Computed values

Q: What does r2SCAN+U and HSE06 give for CaFeLaO$_6$Sn [Pc]?
A: The largest shear thickness coupling k2 is 0.3 %, the largest clamped film e31f is 0.36 C/m² and the largest harvesting figure is 0.64 GPa.

Q: What does r²SCAN give for the strontium scandium oxide Sr$_2$Sc$_2$O$_5$ [C2/m] (remark: without LO-TO splitting)?
A: The highest zone-center phonon frequency is 609 cm-1.

Q: What does r2SCAN+U give for Ag$_2$O$_8$P$_2$V [P2$_1$/c] (remark: without LO-TO splitting)?
A: The highest zone-center phonon frequency is 1180 cm-1.

Task: estimate the r²SCAN result for Ti2GeSi [Amm2].
Answer: phonon-limited resistivity at 300 K 26 μΩ cm

Q: What does r²SCAN give for the potassium lithium beryllium fluoride KLiBeF$_4$ [P6$_3$]?
A: The highest polar longitudinal frequency is 905 cm-1.

Q: What does r²SCAN give for the zinc gallium aluminum selenide Zn$_3$GaAlSe$_6$ [R3] (remark: signs depend on the cell's orientation)?
A: The second-harmonic coefficient (d33) is 30.9 pm/V, the second-harmonic coefficient (d31) is -8.31 pm/V, the second-harmonic coefficient (d22) is 2.59 pm/V and the second-harmonic coefficient (d11) is 1.67 pm/V.

Q: What does r2SCAN+U give for Sr4CoTaO8 [Cmmm] (at 600 K)?
A: The lattice thermal conductivity within one 100 nm grain (a) is 2.9 W/(m K), the lattice thermal conductivity within one 100 nm grain (b) is 2.3 W/(m K) and the lattice thermal conductivity within one 100 nm grain (c) is 2.8 W/(m K).

Q: What does r2SCAN+rVV10 give for As$_2$Te$_5$ [C2/m] (calculated at 600 K)?
A: The frequency below which heat is carried (50%) is 35 cm-1 and the frequency below which heat is carried (90%) is 119 cm-1.

Task: estimate the r²SCAN result for In4As3P [P-43m].
Answer: band gap's slope at 300 K (by vibrations at a fixed lattice) -0.18 meV/K, band gap's zero point shift (by vibrations at a fixed lattice) -26 meV and band gap's shift at 300 K (by vibrations at a fixed lattice) -65 meV

Q: What does r2SCAN+rVV10 give for the strontium aluminum antimonide SrAl$_2$Sb$_2$ [R$\bar{3}$m] (calculated at 600 K)?
A: The frequency below which heat is carried (50%) is 63 cm-1 and the frequency below which heat is carried (90%) is 103 cm-1.

Task: estimate the r2SCAN+U result for C$_2$MgO$_6$V [R$\bar{3}$].
Answer: rms displacement along one axis at 298 K (Mg) 0.074 Å, rms displacement along one axis at 298 K (V) 0.065 Å, rms displacement along one axis at 298 K (C) 0.068 Å and rms displacement along one axis at 298 K (O) 0.080 Å

Task: estimate the r2SCAN+U result for Fe(TeO3)F [P21/c] (at 300 K).
Answer: lattice thermal conductivity within one 100 nm grain (a) 3.4 W/(m K), lattice thermal conductivity within one 100 nm grain (b) 2.8 W/(m K) and lattice thermal conductivity within one 100 nm grain (c) 3.4 W/(m K)